DFT results

freestanding Hf₀.₅Zr₀.₅O₂ membrane with (211) faces and 5 cation layers, derived from the antipolar orthorhombic Pbca polymorph, indices based on a 10.0 × 5.2 × 5.1 Å unit cell, layered Hf/Zr ordering, 8 adsorbed H₂O per face, 90 Å² surface cell; r²SCAN+rVV10 (remark: not checked against measurements); E_rel w.r.t. monoclinic P21/c bulk and H₂O(g) at 0 K: -52.6 meV per cation